Simulation summary

tetragonal As2Ba4Te (space group #122)
functional: r2SCANh
formation energy: -1.64 eV per atom

hexagonal Ca7Cl2H12 (space group #174)
functional: r2SCAN meta-GGA
formation energy: -0.98 eV per atom

monoclinic H2LiP3 (space group #9)
functional: HSEsol
formation energy: -0.22 eV per atom

W2MoGeSi5 (space group I4mm)
functional: r2SCAN meta-GGA
formation energy: -0.27 eV per atom

trigonal Au2Li7 (space group #164)
functional: r2SCAN meta-GGA
formation energy: -0.35 eV per atom

tetragonal BaHf2LaN4 (space group #99)
functional: r2SCAN meta-GGA
formation energy: -1.57 eV per atom

wurtzite AsIn
functional: r2SCAN meta-GGA
formation energy: -0.38 eV per atom
measured: AsIn (F-43m): formation enthalpy -58.6 kJ/mol (298 K)

cubic LaTc27Ti26 (space group #221)
functional: r2SCAN meta-GGA
formation energy: -0.48 eV per atom

orthorhombic Al2Ca2Ni10Y3 (space group #44)
functional: r2SCAN meta-GGA
formation energy: -0.32 eV per atom

monoclinic O25W9 (space group #10)
functional: HSE06 hybrid DFT
formation energy: -2.09 eV per atom

Lu3TiO6 (space group Ia-3)
functional: r2SCAN+U
formation energy: -3.73 eV per atom

tetragonal Zn3Zr2 (space group #139)
functional: r2SCAN meta-GGA
formation energy: -0.26 eV per atom

hexagonal GaO3V (space group #194)
functional: r2SCAN+U
formation energy: -2.29 eV per atom

Er4WN4 (space group I4/m)
functional: r2SCAN meta-GGA
formation energy: -1.50 eV per atom

orthorhombic CuHf2N4Sc (space group #65)
functional: r2SCAN meta-GGA
formation energy: -1.45 eV per atom

tetragonal As3BaKMgMn2 (space group #129)
functional: r2SCAN+rVV10
formation energy: -0.91 eV per atom

cubic As3Pd (space group #204)
functional: DFT (PBEsol)
formation energy: -0.23 eV per atom

triclinic AgF8InZr (space group #2)
functional: HSE06 hybrid DFT
formation energy: -2.94 eV per atom

Be6BN4 (space group P-3m1)
functional: r2SCAN meta-GGA
formation energy: -0.90 eV per atom

trigonal CoFeN8V6 (space group #156)
functional: r2SCAN meta-GGA
formation energy: -0.99 eV per atom

rhombohedral AuO24P6TaTi2 (space group #146)
functional: r2SCANh
formation energy: -2.38 eV per atom

orthorhombic CsN18Y18 (space group #65), spin polarisation off
functional: r2SCAN+rVV10
formation energy: -1.89 eV per atom

Sr2Hf3Te2 (space group I4/mmm)
functional: r2SCAN meta-GGA
formation energy: -0.92 eV per atom

hexagonal BaH6KLu (space group #187)
functional: r2SCAN+rVV10
formation energy: -0.56 eV per atom

rhombohedral B2CTiV (space group #166)
functional: r2SCAN meta-GGA
formation energy: -0.88 eV per atom

6H-F3RbZn
functional: r2SCAN meta-GGA
formation energy: -2.81 eV per atom

rhombohedral O3RhZn (space group #148)
functional: r2SCAN meta-GGA
formation energy: -1.12 eV per atom

MAB phase Mo2AlB2 (space group Cmmm)
functional: r2SCAN meta-GGA
formation energy: -0.48 eV per atom

millerite (NiS) (space group R3m), no spin
functional: r2SCAN meta-GGA
formation energy: -0.45 eV per atom
measured: NiS (millerite, R3m): formation enthalpy -82 kJ/mol, or -0.425 eV/atom (298.15 K)

orthorhombic CuKS3Zr (space group #63)
functional: r2SCAN meta-GGA
formation energy: -1.49 eV per atom

tetragonal Ge3MoNb4 (space group #140)
functional: r2SCAN meta-GGA
formation energy: -0.49 eV per atom

Al3O4F (space group Cmcm)
functional: r2SCAN meta-GGA
formation energy: -3.30 eV per atom